Simulation summary

rev-vdW-DF2 predicts that the Al-terminated Al3Ti(110) slab with F substituted at one Al site 5.4 Å below the surface (F relaxes off the site) has a vertical position of F above the clean surface's outermost atoms of -5.68 Å, a distance of F from the ideal lattice position of 1.11 Å, a d_min(F–Al) of 1.97 Å, a d_min(F–Ti) of 2.24 Å, an atoms-in-molecules (AIM) charge of fluorine of -0.96 e and a maximum atomic displacement d_max in the host of 0.16 Å.
rev-vdW-DF2 gives an adsorbed layer of CH on Si-terminated TaSi2(10-12) (1.53 nm² cell) (remark: the surface itself rearranges) a Φ at 7.9 adsorbates per nm² of 4.08 eV, an average net Bader charge on each adsorbate at 7.9 nm^-2 of -1.59 e, a Φ at 9.8 adsorbates per nm² of 4.03 eV, an average net Bader charge on each adsorbate at 9.8 nm^-2 of -1.66 e, a Φ at 10.5 adsorbates per nm² of 4.08 eV and an average net Bader charge on each adsorbate at 10.5 nm^-2 of -1.69 e.
r2SCAN meta-GGA gives a Si dangling bond with two C back-bonds and one N back-bond near the nitridated SiO₂/4H-SiC(11-20) interface (depth 0.7 Å in 4H-SiC, interface 1) (remark: one site in one model; shallow levels aren't counted) a stable charge state at the VBM of 4H-SiC of 1 e and a stable charge state for EF at the 4H-SiC conduction band minimum of -1 e.
r2SCAN-D4//ωB97X-D3(BJ) gives the gas-phase electron-impact dissociative ionization e + WCl4(NH2) → WCl4⁺ + NH2 + 2e (remark: not checked against measurements) a minimum energy thermochemically required for the reaction at 0 K of 11.07 eV.
DFT-LDA predicts that polar o-ZrO2 co-doped on the cation sublattice with La (6.25%) and Ta (6.25%) ((001) film at -2% biaxial strain, one quasi-random Zr28La2Ta2O64 cell) (remark: not checked against measurements) has a direction-averaged clamped-strain static permittivity of 25.8, an εzz^S (static, z along the film normal) of 29.2, a one third of the trace of the optical dielectric tensor of 5.54, a clamped static relative permittivity along a (long axis) of 21.2, a strain-clamped static dielectric constant εbb of 27.2 and a polar-axis (c) static dielectric constant, strain-clamped of 29.2.
PBEsol ΔSCF on r2SCAN+rVV10 geometries predicts that a Si atom (in F3Si; bonded to 3 F, and to O of the surface) of reacted SiF4 (split into F3Si (on O and Zr) and F (on Zr)) on bare monoclinic ZrO2(-111) (coverage 0.75 per nm²) (remark: not checked against measurements; other products may be lower) has a silicon 2p3/2 core-electron binding energy shift (ΔCEBE) from Si bonded to 4 F in gaseous SiF4 of -2.43 eV.
PBE0-D3(BJ)/SMD//B3LYP-D4 gives the aqueous cleavage of the Si-N bond of Si(NH2)3-NHSiF3 (a cluster model of silicon nitride) by OH⁻ (3 further explicit waters, etchant at 1 mol/L, associative path) (remark: this method missed its lab check; the change with temperature is unreliable; ωB97M-V's Si-N barriers are far below those from measured etch rates) a base-10 logarithm of the per-bond Eyring rate in s⁻¹ at 80 °C and an etchant concentration of 1 mol L⁻¹ of 1.1.
r2SCAN + dilute-defect thermodynamics gives Mo_Si–Si_i defect pair in cubic trimolybdenum silicide (space group Pm-3n) (lowest such form found) (remark: not checked against measurements) an E_f^eff (300 °C, stoichiometric) of 7.70 eV, an apparent activation energy of defect formation at 300 °C for a 0.2 at.% Mo excess of 7.22 eV and an apparent activation energy of defect formation at 300 °C for a 0.2 at.% Si excess of 8.18 eV.
r2SCAN meta-GGA predicts that the Mg_Si-Sn_Si complex in α-quartz silicon dioxide (space group P3_221) (net spin 1 μB at charge +1 and 0 μB at charge 0) (remark: it has rearranged away from the named sites; the same atoms are lower as another defect; from an extrapolated curve; such barriers missed their lab check, and real ones can be far lower) has a hole capture barrier Eb (classical, CCD, initial charge state q = 0) of 0.05 eV and a hole capture barrier from Marcus theory (initial charge state 0) of 0.08 eV.
DD-PBE0 on HSE06 geometries gives a vacancy of O next to a vacancy of Si in Si2N2O (space group Cmc21) (charge -3, spin 1/2, about C1 symmetry, nucleus: O with 2 Si at 1.63 Å, 3.75 Å from the atom with the most spin) a ¹⁷O A_iso of -4.22 MHz, an electron–nuclear dipolar coupling constant T for ¹⁷O (A∥ = A_iso + 2T) of -0.33 MHz, a quadrupolar coupling constant χ of oxygen-17 of -5.53 MHz and a net unpaired spin inside the atomic Voronoi polyhedron of 0.002 electrons.
HSE06 on r2SCAN geometries predicts that a Zn atom (bonded to 4 O at 1.84 to 2.15 Å) in low-density a-InGaZnO4 model with ρ = 5.53 g·cm⁻³ (defect-free, quenched sample 3) (remark: such values missed their lab check; a learned potential made the glass) has a ⁶⁷Zn quadrupole coupling constant (C_Q) of -38.1 MHz.
DD-PBE0 on HSE06 geometries gives O on P's site in zinc-blende GaP (space group F-43m) (charge 0, spin 1/2, about C3v symmetry, nucleus: P with 4 Ga at 2.36 Å, 5.95 Å from the atom with the most spin, mean of 3 alike) (remark: the isotropic part lacks core polarization) an A_iso(³¹P) of 52.2 MHz and a ³¹P anisotropic hyperfine coupling constant b (A∥ = a + 2b) of 5.02 MHz.
transition-state theory on ωB97M-V//r2SCAN+rVV10 predicts that the reaction O-H* + HfCl4 → O-HfCl3* + HCl at a full inhibitor layer of ethanol (bound by EtOH + OH* → C2H5O* + H2O; 5.9 per nm²), less one molecule per cell, on amorphous HfO2 surface with an OH density of 6.7 nm⁻² (1.19 nm² cell, gas at 10 Pa) (remark: not checked against measurements; one patch of a glass that a learned potential made; with estimated vibrations) has a common logarithm of the net per-site reaction rate in s⁻¹ at 150 °C, competition from other reactions ignored of -4.9, a common logarithm of the net per-site reaction rate in s⁻¹ at 250 °C, competition from other reactions ignored of -4.2 and a common logarithm of the net per-site reaction rate in s⁻¹ at 350 °C, competition from other reactions ignored of -3.7.
ωB97M-V/SMD//B3LYP-D4 with 12 explicit outer waters plus a DLPNO-CCSD(T) correction found without them predicts that the acid–base equilibrium [Co(OH)(H2O)5]²⁺ ⇌ H⁺ + [Co(OH)2(H2O)4]⁺ in aqueous medium (remark: the same calculation in ωB97M-V/SMD missed its lab check; the method's mean absolute error on like measurements is 1.9 log units; a large T1 diagnostic) has a dissociation constant (pKa, 25 °C) of 5.5.
ωB97M-V//ωB97X-D3(BJ) predicts that the gas-phase conversion of GeH4 to GeH3SiH3 via silylation by Si2H6 with release of SiH4 (remark: not checked against measurements) has a heat of reaction ΔH at 298 K of -16.0 kJ mol⁻¹, a reaction free energy ΔG at 100 °C and 1 bar of -17.9 kJ mol⁻¹, a reaction free energy ΔG at 200 °C and 1 bar of -18.4 kJ mol⁻¹, a reaction free energy ΔG at 300 °C and 1 bar of -18.9 kJ mol⁻¹ and a reaction free energy ΔG at 400 °C and 1 bar of -19.4 kJ mol⁻¹.
ωB97X-D3(BJ) gives gaseous GeMe3(NEt2) (name: (diethylamino)trimethylgermane) a Ge–C interatomic distance (central atom to ligand) of 1.950 Å, an interatomic distance d(Ge-N) of 1.843 Å, a smallest angle subtended at germanium by two bonded carbon atoms of 109 °, a largest angle subtended at Ge by two C atoms of 111 °, a minimum bond angle θ(C–Ge–N) of 107 ° and a maximum C-Ge-N angle of 112 °.